Simulation summary

ωB97M-V without VV10//ωB97X-D3(BJ) run on gaseous MoI4, name: molybdenum tetraiodide (remark: not checked against measurements) finished: rotationally averaged electronic polarisability in the static limit = 29.2 Å3
r2SCAN+rVV10 run on tetragonal Hf0.5Zr0.5O2:Ge (P42/nmc, Ge at 6.25% of cations), 0 GPa, Hf15Zr15Ge2O64 quasirandom supercell, single configuration (remark: this method missed its lab check; the cell is held, and may deform if free; functionals disagree widely) finished: mean static relative permittivity at constant strain = 53.2, lowest principal static κ at fixed strain = 18.6, intermediate principal static dielectric constant (strain-clamped) = 57.1, greatest principal value of the static relative permittivity tensor at zero strain change = 84.0
harmonic transition-state theory on r2SCAN+rVV10//rev-vdW-DF2 run on surface step Ta(CH3NCH2)(ads) → Ta(ads) + CH3NCH2(ads) on TaSi2(10-12) with Si termination (remark: the same calculation in rev-vdW-DF2 missed its lab check on barriers) finished: log10(k_1/s⁻¹), forward step, T = 200 °C = -7.7, log10(k_1/s⁻¹), forward step, T = 300 °C = -4.2, log10(k_1/s⁻¹), forward step, T = 400 °C = -1.7, log10 k_b (s⁻¹ per site, unit coverages) at 300 °C = 3.7
rev-vdW-DF2//r2SCAN+rVV10 run on Si0.5Ge0.5(100)-(2×1) bearing one H on each dimer atom, following adsorption of 2.4 HCl per square nanometre, removal of one surface atom as SiCl3(g), in-plane supercell area: 1.23 nm2 (remark: not checked against measurements; a rebuilt layer, which a real surface needn't reach; an upper bound; one random arrangement of the alloy) finished: ΔE_rem (minimum over sites found, any ligands supplied by the surface) = 2.95 eV